Computed values

Calculations on C12H6CdF2N2O4 in C2/c with r²SCAN+rVV10 yield an atomic volume of 10.3 Å3/atom.